[GGA-PBEsol] VCrFe10Pd4 [Cmmm, No. 65] (remark: doubtful): excess enthalpy over a mechanical mixture of I4/mmm CrFe5Pd2 and I4/mmm VFe5Pd2 = 8.040 meV/atom, ν_VRH = 0.334, polycrystalline longitudinal elastic wave velocity v_l = 5.650 km s⁻¹, transverse acoustic velocity v_T in polycrystalline form = 2.823 km s⁻¹, elastic Debye temperature θ_D = 410.4 K
[GGA-PBEsol] InBi [P4/nmm], (100) surface, 7.3 Å film (remark: doubtful): work function = 4.07 eV
[r²SCAN] Zr3Pt3ZnAl2, (010)-oriented film, about 12 Å thick ({10-10} on the underlying hexagonal axes): work function = 3.99 eV
[optB86b-vdW] Ca2PtAl3 [R-3m, No. 166], neutral Ca-on-Al antisite, 24-atom cell: average DOS within approximately ±0.4 eV of the Fermi level = 0.485 states/eV per atom
[GGA-PBEsol] BaGa2Ge2 [I4/mmm, No. 139]: volume per atom = 22.7 Å^3/atom
[r2SCAN+rVV10] InCuFe2Se4 [I-42m, No. 121], neutral native In interstitial, 32-atom cell (remark: doubtful: the moment doesn't fit the electron count, so bands are partly filled on this k-mesh): total spin moment m_s of the cell = 0.871 μ_B, maximum local spin moment = 3.335 μ_B
[r2SCAN+rVV10] NiBi2F8, neutral F vacancy (next to 1 Ni) in a sheet, 33-atom cell (remark: doubtful): EA = 4.80 eV
[HISS] Mo2P3 [C2/m, No. 12]: average DOS within approximately ±0.4 eV of the Fermi level = 0.213 states/eV per atom
[r²SCAN] Zr2PtGe [P2_1/m, No. 11], (100)-oriented surface, 10.2 Å film: surface energy per unit area = 1.75 J m-2
[r²SCAN] Ta2TiSiC4 [P3m1], Sc substituting for Ta (site 1 of 2), 1 in 8: substitutional energy = -0.97 eV
[rVV10] SnPt2SSe5 [P3m1, No. 156]: average DOS within approximately ±0.4 eV of the Fermi level = 0.202 states/eV per atom
[GGA-PBEsol] Fe3PtPdNi7 [Pmm2, No. 25], neutral Pd-on-Fe antisite (next to 10 Ni and 2 Pt), 48-atom cell, from the pure elements: defect formation energy = 0.39 eV
[GGA-PBEsol] PtSSe, 2D form (remark: doubtful): ionization potential (IP) = 5.79 eV
[LDA] NbTe3 [P2_1/m, No. 11]: average DOS within approximately ±0.4 eV of the Fermi level = 0.525 states/eV per atom
[r2SCAN+D3(BJ)] BiSbTe3 [P2_1/m, No. 11], 2D form, 1 layer: EA = 4.24 eV
[HSEsol] CsRbHOCl [Cm, No. 8]: computed largest E_g near the Fermi energy = 4.603 eV, computed HOMO-LUMO gap = 4.603 eV
[HSE06] NbRhAu [I4mm, No. 107], (110)-oriented surface, 7.1 Å film: work function = 4.88 eV
[r²SCAN] MgOsO4 [Cmmm, No. 65]: formation energy = -1.73 eV atom⁻¹
[HSE06] Nb3WC4 [Fmm2, No. 42] (remark: doubtful: it includes the strain energy of another functional's geometry): excess enthalpy over a mechanical mixture of P-6m2 WC and P-6m2 NbC = 12.53 meV/atom
[r²SCAN] La2Au4Ga3Si [P-4m2, No. 115], neutral Si-on-Ga antisite (4-fold site), 30-atom cell: average DOS within approximately ±0.4 eV of the Fermi level = 0.457 states/eV per atom
[OFR2] Sc3Pd2Al3Si [P-62m], (10-10) surface, 18.4 Å film (remark: doubtful: it includes the strain energy of another functional's geometry): surface energy per unit area = 1.60 J m-2
[HSE06] CaLaCo4 [F-43m], neutral Co-on-Ca antisite, 24-atom cell, from the pure elements (remark: doubtful: it includes the strain energy of another functional's geometry): defect formation energy = -3.25 eV
[HSE06] Rb2SrSn2Se4 [C2/m]: computed largest E_g near the Fermi energy = 1.185 eV, computed HOMO-LUMO gap = 1.185 eV
[optB88-vdW] Mg3Au12In [P4/mmm, No. 123], Li substituting for Au (site 4 of 5), 1 in 24: average DOS within approximately ±0.4 eV of the Fermi level = 0.308 states/eV per atom
[HSE06] TiSnS2Se2 [Imm2], (110) surface, 15.3 Å film: computed lowest direct bandgap = 0.932 eV
[HSE06] NiCuIn4 [P4/mmm, No. 123], (101)-oriented surface, 3.6 Å film: average DOS within approximately ±0.2 eV of the Fermi level = 0.428 states/eV per atom
[GGA-PBEsol] Ti2CoAl [R3m], (11-20) surface, 5.7 Å film: average DOS within approximately ±0.2 eV of the Fermi level = 1.188 states/eV per atom, spin polarisation near the Fermi level = 11.71 %, maximum local spin moment = 0.698 μ_B
[GGA-PBEsol] Ni2InSn2, (100)-oriented film, about 9 Å thick ({100} on the underlying tetragonal axes), with Si for the outermost Sn: work function = 4.67 eV
[r²SCAN] Zn3HgS2Se2 [C2, No. 5] (remark: doubtful: it includes the strain energy of another functional's geometry): formation energy = -0.75 eV atom⁻¹
[SG4] LaNi2Al5 [Immm], (010) surface, 14.0 Å film: work function = 3.94 eV
[GGA-PBEsol] La2Au4Ga3Al [C222], Ag substituting for Au (site 2 of 3), 1 in 12: a-axis lattice constant = 6.237 Å, unit-cell parameter b = 6.270 Å, lattice parameter c = 10.40 Å, average of the 4 shortest interatomic distances from the doping site = 2.621 Å, relative change in mean atomic volume = 0.051 %
[AM05] Y6NiI10 [P-1], Hf substituting for Y (site 1 of 3), 1 in 12 (remark: doubtful: it includes the strain energy of another functional's geometry): substitutional energy = 1.96 eV